First-principles data

Task: estimate the MACE-MPA-0 (machine-learned potential) result for the (110) surface plane of AgSe (#216) (14.8 Å film).
Answer: surface energy per unit area 0.17 J/m^2